Calculated properties

optB88-vdW on rev-vdW-DF2 geometries gives an ordered monolayer of the aminosilane C12H29NSi (O-H* + R-SiMe2(NMe2) → O-SiMe2R* + HNMe2, R = octyl) on hydroxylated (1-102) surface of α-Al2O3, with 4.1 terminal and 4.1 bridging OH per square nanometre (remark: this kind of calculation missed its lab check) a most favorable packing density by energy per molecule (2.05 or 2.74) of 2.05 molecules/nm².